DFT results

[DFT (r2SCAN)] InCu in P6/mmm, no. 191: V/N = 18 A^3/atom
[DFT (r2SCAN)] RhSc2La in Pnma, no. 62: V/N = 25 A^3/atom